First-principles data

Formula & Space group & System & Functional & Remark & Result \\
\hline
Cs4RhO4 & C2/m & P substituting for O, 1 in 16 & DFT-LDA & - & total spin moment per cell 9 μ_B; highest spin moment of any atom 1.491 μ_B \\
Sc4Co3Zn & P4/mmm & Al substituting for Zn, 1 in 4 & SOGGA & doubtful & total spin moment per cell 2.948 μ_B \\
InCd$_{2}$LiTe$_{4}$ & I$\bar{4}$2m & $\mathrm{Si_{In}}$, site fraction 1/4 & mBEEF & doubtful: the moment doesn't fit the electron count, so bands are partly filled on this k-mesh & total spin moment per cell 0.502 μ_B; highest spin moment of any atom 0.089 μ_B \\
6R-TaSe$_{2}$ & - & $\mathrm{Cr_{Ta}}$ (site 1 of 2), site fraction 1/8 & HSE06 hybrid DFT & doubtful: the k-mesh, or the interpolation on it, may be too coarse & total spin moment per cell 2.93 μ_B \\
alpha-PbO2-type TiO$_{2}$ & - & $\mathrm{Ag_{Ti}}$, 25% Ag doping & TASK & - & total spin moment per cell 0.938 μ_B; highest spin moment of any atom 0.300 μ_B \\
zinc-blende GaAs & F$\bar{4}$3m & $\mathrm{Sb_{Ga}}$, 12.5% Sb doping & LMBJ & - & total spin moment per cell 0.000 μ_B; highest spin moment of any atom 0.000 μ_B \\
HfZrInAl & P4mm & Fe substituting for Al, 1 in 8 & HSE06 hybrid DFT & doubtful & total spin moment per cell 1.169 μ_B \\
AuSr$_{8}$P$_{5}$ & I$\bar{4}$ & neutral $\mathrm{Va_{P}}$ (site 1 of 2), supercell size: 28 atoms & r2SCAN meta-GGA & - & total spin moment per cell 1 μ_B; highest spin moment of any atom 0.104 μ_B \\
β-Ge$_{3}$N$_{4}$ & - & $\mathrm{Re_{Ge}}$, site fraction 1/18 & DFT (PBEsol) & - & total spin moment per cell 1.003 μ_B \\
Sr$_{6}$SiSn$_{2}$ & P31m & neutral $\mathrm{Va_{Sn}}$, supercell size: 27 atoms & DFT-LDA & doubtful & total spin moment per cell 0.245 μ_B; highest spin moment of any atom 0.004 μ_B \\
CdAs$_{2}$ & I4$_{1}$22 & $\mathrm{Ta_{Cd}}$, site fraction 1/8 & DFT-LDA & - & total spin moment per cell 1.056 μ_B; highest spin moment of any atom 0.785 μ_B \\
PdKCsH$_{4}$ & I$\bar{4}$m2 & neutral $\mathrm{Va_{H}}$, supercell size: 56 atoms & DFT (PBEsol) & - & total spin moment per cell 1 μ_B; highest spin moment of any atom 0.158 μ_B \\